DFT results

Task: estimate the r²SCAN result for EuMgO6Si2 (space group C2/c).
Answer: computed band gap E_g 0.75 eV

Q: What does HSE give for Cu2GeNiO4 (space group P2/m)?
A: The computed band gap E_g is 2.31 eV.

Q: What does HSE give for Li3Tb2YS6 (space group C2/m) (remark: 4f levels left out)?
A: The computed band gap E_g is 2.83 eV.

Task: estimate the r²SCAN result for FeGaNbNi (space group I-4m2).
Answer: computed band gap E_g 0.00 eV